| crystal | symmetry | system | theory | remark | result |
|---|---|---|---|---|---|
| ScCuSSe(110) | C2/m | d_slab = 10.7 Å | r2SCAN+SOC | doubtful: it includes the strain energy of another functional's geometry | surface energy σ 0.67 J m⁻² |
| ScHf2Si2 | P4/mbm | - | DFT (PBEsol) | without LO-TO splitting | maximum zone-center phonon frequency (no LO-TO splitting) 406 cm⁻¹ |